r²SCAN predicts that Ag4BaF12 in No. 229 has an average QTAIM charge of Ag of 1.44 e, an average QTAIM charge of Ba of 1.74 e and an average QTAIM charge of F of -0.63 e.
r2SCAN+U gives Pu3Cl3F5 in P-62m a free-carrier plasma frequency of 0.71 eV, a Fermi velocity v_F (rms) of 0.69 ×10⁵ m/s, a product of electrical resistivity ρ and carrier mean free path λ of 73.2 ×10⁻¹⁶ Ω m², a smallest intraband plasma frequency of 0.15 eV, a highest plasma frequency ω_p in any direction of 1.21 eV and a ρ × λ (best axis) of 25.7 ×10⁻¹⁶ Ω m².
r²SCAN predicts that Sn2In2Y in No. 63 has a principal EFG component V_zz at the Y site of 3.59 ×10²¹ V/m² and a η of the EFG at Y of 0.06.
r2SCAN+rVV10 gives NaTl2YCl6 in R-3 a calculated E_g of 4.5 eV.
r²SCAN gives AlScTeO6 in No. 163 a basal-plane hole effective mass of 5.9 m_e and an effective hole mass along the crystallographic c axis of 1.9 m_e.
r²SCAN predicts that Pt3Ni4Mo in No. 139 has a relative change in magnetic moment per unit volumetric strain, (dM/M)/(dV/V) of 8.42 and a bulk modulus of 242 GPa.
r²SCAN predicts that BaSrGa2Ge2 in P63/mmc has an incompressibility of 48 GPa.
r²SCAN gives the 151Eu Mössbauer effect in Sn2Pd2Eu in No. 129 a europium isomer shift referenced to EuF3 of -10.6 mm/s, an electric quadrupole interaction parameter eQV_zz for europium of 3.80 mm/s, a principal EFG component V_zz at the Eu site of 3.03 ×10²¹ V/m² and a η of the EFG at Eu of 0.06.